{"compound": "clean Ni(111)", "system": "surface Ni atom (bonded to 9 Ni, and to O and C of the adsorbate; 0.1 Å above the adsorbate-free surface's top heavy atom) beside the adsorbed product of the step CoCp(CO)2 → Co(C5H5)(CO)* + CO*, adsorption density 1.20 nm⁻²", "method": "PBEsol ΔSCF on r²SCAN+rVV10 geometries", "remark": "its lab check passed, but had no case like this; the product may have lower forms; about the mean of a spin-split line", "core-level Ni 2p3/2 binding-energy shift (relative to the substrate's own line) [eV]": -0.12}
{"compound": "bare (010) surface of NiSi (space group Pnma, b < a and b < c)", "system": "surface Ni atom (bonded to 4 Si, and to C and Pt of the adsorbate; 0.3 Å above the adsorbate-free surface's top heavy atom) beside reacted Pt(MeCp)Me3 (split into C2H6Pt (on Ni and Si), C6H7 (on Ni and Si) and CH3 (on Si)), adsorption density 0.89 nm⁻²", "method": "r²SCAN ΔSCF on r²SCAN+rVV10 geometries", "remark": "its lab check passed, but had no case like this; the thin slab distorts; the surface is metastable, as it has a lower form; other products may be lower", "core-level Ni 2p3/2 binding-energy shift (relative to the substrate's own line) [eV]": -0.87, "initial-state part of the Ni 2p3/2 shift (relative to the substrate's own line) [eV]": -0.85, "final-state (screening) part of the Ni 2p3/2 shift (relative to the substrate's own line) [eV]": -0.02}